Formula; Symmetry; Theory; ΔE(VB1–VB2) [eV]
YSc(AsO4)2; I-4m2; r2SCAN; 0.05
ordered CsTe0.5S1.5; P2_1/c; r²SCAN+rVV10; 0.00
HoLaH2I4; P-6m2; r²SCAN+rVV10; 0.52
Tc2AgRbO8; C2/m; r2SCAN; 0.49
InAg2YO4; P-3m1; r2SCAN; 0.00
ScK3Br6; P2_1/c; r²SCAN+rVV10; 0.00
C7H4Ag2O6S; C2/c; r²SCAN+rVV10; 0.08
HfSr2O4; I4_1/acd; r2SCAN; 0.00
WCeO5; C2/c; r2SCAN; 0.27
BaDy2Te4; Pnma; r²SCAN+rVV10; 0.11
ordered K0.5Na0.5AsO3; C2/c; r2SCAN; 0.00
OsRb2O2Cl4; I4/mmm; r²SCAN+rVV10; 1.37
ordered K1.5Na0.5CuH3; P-3m1; r2SCAN; 0.00
La4Ti5Te3O24; P1; r2SCAN; 1.25
SnTlKSe2; C2/m; r²SCAN+rVV10; 0.34
C6H8N4O6S2; C2/c; r²SCAN+rVV10; 0.00